DFT results

The reaction MoO2Cl2 → MoOCl2* + O* on bare cubic TaN(100), distorted (1.54 nm² slab cell, gas phase at 10 Pa) was studied in transition-state theory on optB88-vdW//r²SCAN+rVV10 (remark: r2SCAN+rVV10 missed its lab check on sticking probabilities; a higher saddle may lie on the way; its electronic state is in doubt; other bonds change too; the ideal slab's distortion is peculiar to this cell; the saddle may be that of another motion; with estimated vibrations), where its log10(k/s⁻¹) from the adsorbed state at 250 °C equals 1.4.
Within r²SCAN with HSE06 band edges + a polaron self-interaction correction, the point defect In_Ta in LiNbO3-type LiTaO3 is found to have a zero-phonon energy for electron capture at a centre of charge -1 of 4.03 eV, a reorganization energy for electron capture by the q = -1 defect of 1.49 eV, an avg. phonon energy (e⁻ capture at q = -1) of 54 meV, a Huang–Rhys factor (lower bound) for electron capture in the -1 charge state of 27.7, a classical electron capture barrier ΔEb (initial charge -1) of 1.09 eV and a photoluminescence linewidth at 300 K for recombination of a conduction-band electron with the defect in charge state -1 of 0.76 eV.